First-principles data

GGA-PBE run on paraelectric NbLiO3 (remark: doubtful) finished: mean electron mass = 0.60 m_e